First-principles data

compound, case, method, remark, breaking C-O bond distance at the TS [Å], "ν‡ (magnitude of the imaginary frequency, fixed slab) [1/cm]", transition-state net Bader charge of the adsorbate [e], ZPVE correction to the forward barrier height [eV]
the reaction CO2* → CO* + O* on Ir(111) precovered with 7.8 CO per nm², 1.03 nm² cell, rev-vdW-DF2, "the layer rearranges into a higher form than its reference, and a lower one may exist", 1.83, 399, -0.74, -0.07
reaction HCOOH* → HCO* + OH* on Ru(0001) precovered with 3.1 Me-amd per nm², "1.59 nm² cell, Me-amd: N,N'-dimethylacetamidinate", rev-vdW-DF2, -, 2.04, 202, -0.85, -0.04
reaction CH3OH* → CH3* + OH* on Rh(211) precovered with 1.7 (MeCp) per nm², 1.78 nm² cell, rev-vdW-DF2, "the layer has a lower arrangement that the search missed; a lower path, on which other bonds change too, may exist", 2.00, 575, -0.25, -0.13